1. LiZnAlTeO6 (Pna2_1): r²SCAN volume 10.2 Å³ per atom
2. LaV15F48 (P-1): r2SCAN+U volume 12.9 Å³ per atom
3. K2NaSc9In6Se18 (Cmcm): r²SCAN volume 25.4 Å³ per atom
4. TiNi14Si (Amm2): r²SCAN volume 10.8 Å³ per atom